First-principles data

SrCuBiSe3 [P21/m] was studied in DFT-PBEsol, where its V/N equals 25.7 A^3/atom.
ZrTa3Si4Te4 [I4mm] was studied in rVV10, where its V/N equals 22.1 A^3/atom.
ZrPd2Mg [P63/mmc] was studied in DFT-PBEsol, where its V/N equals 17.5 A^3/atom.
Sr2Ir2SnSi [P4mm] was studied in DFT-PBEsol, where its V/N equals 23.3 A^3/atom.